HSE06 predicts that C on Si's site next to C on Si's site in 3C-SiC (F-43m) (3C polytype, charge +1, spin 1/2, about Cs symmetry, nucleus: C with 1 C at 1.53 Å and 3 Si at 1.96 to 1.97 Å, 3.15 Å from the atom with the most spin, mean of 2 alike) has a ¹³C isotropic hyperfine parameter a_iso of 6.74 MHz, a b(¹³C) (where A∥ = a + 2b) of 2.81 MHz, a Voronoi atomic spin population ρ of 0.025 electrons, a spin-up minus spin-down s occupation in the atom's PAW sphere of 0.001 electrons and a p contribution to the site's PAW-sphere spin magnetisation of 0.014 electrons.
r2SCAN on HSE06 geometries predicts that Au(C) in C (Fd-3m) (charge +2, spin 1/2, about C3v symmetry, nucleus: C with 4 C at 1.52 to 1.55 Å, 2.25 Å from the atom with the most spin, mean of 3 alike) (remark: in a test radical the isotropic part was over 25% off the all-electron value) has a ¹³C isotropic hyperfine parameter a_iso of 35.4 MHz and a b(¹³C) (where A∥ = a + 2b) of 4.98 MHz.